Compound & Symmetry & System & Functional & Remark & Isotropic ⁵⁵Mn HFC a_iso [MHz] & Axial hyperfine constant b(⁵⁵Mn) (A∥ = A_iso + 2b) [MHz] \\
\hline
IGZO & #10 & manganese incorporated on the gallium sublattice, Ga and Zn ordered in rows, charge +2, spin 1, about Cs symmetry, nucleus: Mn with 5 O at 1.67 to 2.09 Å, part of the defect and with the most spin & DFT-HSE06 & transition-metal guests' couplings missed their lab check; the orbital term is left out, and may be large & -105 & 52.9 \\
c-silicon & - & substitutional manganese, charge -1, spin 2, about Cs symmetry, nucleus: Mn with 4 Si at 2.43 to 2.47 Å, part of the defect and with the most spin & DFT-HSE06 & transition-metal guests' couplings missed their lab check; may be spin-contaminated; the orbital term is left out, and may be large & -46.8 & -11.2 \\
monoclinic HfO2 & P21/c & Mn on Hf's site, charge 0, spin 3/2, about C1 symmetry, nucleus: Mn with 6 O at 1.84 to 2.16 Å, part of the defect and with the most spin & PBEsol on HSE06 geometries & transition-metal guests' couplings missed their lab check; the orbital term is left out, and may be large & -119 & 5.97 \\
bixbyite indium oxide & - & manganese incorporated on the indium sublattice, charge 0, spin 2, on the In site with 6 O at a mean 2.19 Å, about C2 symmetry, nucleus: Mn with 6 O at 1.93 to 2.30 Å, part of the defect and with the most spin & DD-PBE0 on HSE06 geometries & transition-metal guests' couplings missed their lab check; the orbital term is left out, and may be large & -100 & 28.8 \\